1. tetragonal As$_2$Sc$_3$Te (I4/mmm): DFT-r2SCAN ε$_1$ at 633 nm 8.3, imaginary dielectric function ε$_2$(633 nm) 8.8